[HSE06 on r²SCAN geometries] amorphous InGaZnO4 (cooled at 270 K/ps), O atom (bonded to 1 In, 1 Ga and 1 Zn; 2.76 Å from the defect) at interstitial H (charge -1; as a hydroxyl; nearest metals Zn at 2.4 Å, Zn at 2.4 Å, In at 2.5 Å, Ga at 2.6 Å and In at 2.6 Å) (remark: such values missed their lab check; a learned potential made the glass; metals trap two of the electrons, and in HSE06 such forms are almost never as stable as charge +1): electric quadrupole coupling constant C_Q of the O-17 nucleus = 5.05 MHz
[r²SCAN+rVV10] slab model of the orthorhombic Pca21 HfO2 (111) surface (free-standing, 2 cation layers), P along [001], double-sided H2O adsorption (4 per face) with 1 H⁺ removed at P+ and re-adsorbed at P−, all per 45 Å² cell (remark: not checked against measurements): average metal–oxygen bond distance for O bonded to 3 cations at the negatively poled surface = 2.12 Å, average Bader charge of O bonded to 3 cations at the negative polar face = -1.32 e, average metal–oxygen bond distance for O bonded to 4 cations at the negatively poled surface = 2.15 Å, average Bader charge of O bonded to 4 cations at the negative polar face = -1.33 e, mean M–(μ_1-OH) distance on the P− side = 2.16 Å, average Bader charge of OH coordinated to 1 cation on the negatively polarized surface = -0.69 e
[HSE06 ΔSCF on r²SCAN+rVV10 geometries] α-quartz SiO2(10-10) with 7.6 vicinal silanols per nm², surface O atom (bonded to 2 Si; 1.1 Å below the surface's top heavy atom; one of 5 alike) (remark: its lab check passed, but had no case like this): O 1s photoelectron peak position on a vacuum-referenced binding-energy scale calibrated with one experimental line = 538.23 eV, O 1s relative binding energy (substrate line set to zero) = 0.14 eV
[r²SCAN+rVV10] Ru(0001), with a full layer of H in fcc hollows, C atom (in C11H24HfN3, which has no bond to the surface; bonded to 3 H and N; 7.1 Å above the adsorbate-free surface's top heavy atom; one of 5 alike) of reacted HfCp(NMe2)3 (turned into C11H24HfN3 (with H from the slab, with no bond to the surface)), coverage 0.99 per nm² (remark: other products may be lower): shortest C-H bond distance = 1.09 Å, largest bonded C–H distance = 1.10 Å, interatomic distance between bonded C and N atoms = 1.45 Å
[DFT-HSE06] N dangling bond (backed by three Ga) near the interface of Al2O3 on Al0.25Ga0.75N(0001), 1.0 Å into the Al0.25Ga0.75N from interface 2, the N face, (000-1), of Al0.25Ga0.75N against Al2O3, total charge +1, reaction: among the atoms of N-H + H on an anion, a step that breaks N-H and O-H and forms N-H and O-H (remark: one path at one site in one model; not checked against measurements): reaction energy ΔE_r (E_FS − E_IS) = 0.00 eV
[HSE06 on r²SCAN geometries (VASP)] germanium (Ge) (space group Fd-3m, #227), K interstitial at the (111) CTB, defect charge of +1 (remark: not checked against measurements): minimum segregation energy over the fault sites (E_seg < 0 when bound) = -1.264 eV
[r²SCAN+rVV10] adsorbate-free W (110) facet, surface W atom (bonded to H and 10 W; level with the adsorbate-free surface's top heavy atom; one of 2 alike) beside reacted HBr (split into Br (on W) and H (on W)), surface concentration Γ = 0.88 nm⁻² (remark: other products may be lower): interatomic distance between bonded W and H atoms = 1.90 Å, shortest W-W bond distance = 2.69 Å, longest W–W bond length = 3.17 Å
[DFT-r2SCAN] elemental silicon (Si), antimony–nitrogen complex (Sb(Si)–N(i)), charge 0, Cs symmetry, local vibrational mode: the highest of 3: harmonic frequency = 1005 1/cm, harmonic wavenumber for a supercell of 64 lattice sites with single-k-point sampling = 1014 1/cm, harmonic vibrational frequency with the defect's ¹⁴N replaced by ¹⁵N = 978 1/cm
[r²SCAN+rVV10] freestanding Hf0.5Zr0.5O2 membrane with (-111) faces and 3 cation layers, derived from the monoclinic P21/c polymorph, alternating Hf and Zr planes, bare surfaces (remark: the same calculation in HSE06 missed its lab check; the k-mesh can miss a band edge): IP (bulk VBM, average of both sides) = 7.21 eV
[r²SCAN with spin–orbit coupling] Lu3Ni7B2 (space group P63/mmc), r2SCAN structure: average carrier speed at the Fermi level = 3.16 ×10⁵ m/s
[scalar-relativistic r²SCAN] N–Zr pair (neutral atoms, isolated), lowest-lying state found, measured from the free-atom dissociation limit (remark: not checked against measurements; r2SCAN's free Zr atom has a configuration that isn't the lowest in CCSD(T)): interaction energy ΔE_int at 1.4 Å = -2.701 eV, interaction energy ΔE_int at 1.5 Å = -4.696 eV
[DFT (LDA)] 180°-twisted bilayer with a lower WSe2 layer on AbA sites and an upper MoSe2 layer on BaB sites, stacking written from the bottom layer up, anion sites capitalized, lattice mismatch fully accommodated by strain, field-effect doping with two symmetric gates, 300 K electronic temperature, no relaxation upon doping (remark: not checked against measurements; rough if the carriers fill a light pocket): Fermi level relative to the valence band maximum at a hole density of 3×10¹³ cm⁻² = -52 meV, Fermi level relative to the valence band maximum at a hole density of 1×10¹³ cm⁻² = 0 meV, Fermi level relative to the valence band maximum at a hole density of 0.3×10¹³ cm⁻² = 38 meV, Fermi level relative to the conduction band minimum at an electron density of 0.3×10¹³ cm⁻² = -66 meV, Fermi level relative to the conduction band minimum at an electron density of 1×10¹³ cm⁻² = -32 meV, Fermi level relative to the conduction band minimum at an electron density of 3×10¹³ cm⁻² = 3 meV
[r²SCAN+rVV10] 2×1-reconstructed Si0.5Ge0.5(100) surface, one Cl per dimer atom, etch step (*Si)2GeCl2 + Cl(g) → (*Si)GeCl3 + *Si• (Cl• breaking the Ge-Si back bond, from the Ge side; once the site has reacted with 1 Cl2), one Ge at the site coordinated before the step to Cl at 2.14 and 2.24 Å and Si at 2.37 and 2.46 Å, 1.22 nm² simulation cell (remark: not checked against measurements; includes the strain of a crowded layer; one random arrangement of the alloy; the path was followed in a higher electronic state; without the halogen atom's spin-orbit coupling): reaction energy relative to the separated reactants = -2.05 eV
[harmonic transition-state theory on optB88-vdW//rev-vdW-DF2] reaction CH3C(O)O* + O* → CH2C(O)O* + OH* on the Mo(321) surface (remark: the same calculation in rev-vdW-DF2 missed its lab check on barriers): lg(k_f/s⁻¹) at 200 °C, site-normalised, unit coverages = -0.6, lg(k_f/s⁻¹) at 300 °C, site-normalised, unit coverages = 1.5, lg(k_f/s⁻¹) at 400 °C, site-normalised, unit coverages = 2.9, base-10 logarithm of the per-site reverse rate constant in s⁻¹ at 300 °C and unit coverages = 7.7
[HSE06 on r²SCAN geometries] amorphous In-Zn oxide (In:Zn = 5:1), In atom (bonded to 6 O; 3.18 Å from the defect) at interstitial H (charge -1; as a hydroxyl; nearest metals Zn at 2.1 Å, In at 2.5 Å, In at 2.5 Å, In at 2.6 Å and In at 3.2 Å) (remark: such values missed their lab check, which had only other elements; a learned potential made the glass; it may ionize in a larger cell; metals trap two of the electrons, and in HSE06 such forms are almost never as stable as charge +1): ¹¹⁵In quadrupolar coupling constant C_Q = -140 MHz
[PBE0-D3(BJ)//ωB97X-D3(BJ)] gaseous LuI, name: lutetium monoiodide (remark: not checked against measurements; includes a large, rough spin-orbit shift; more diffuse functions might bind the anion more; probably a little low, as the bonds to iodine come out too short): first VDE of the corresponding monoanion = 0.53 eV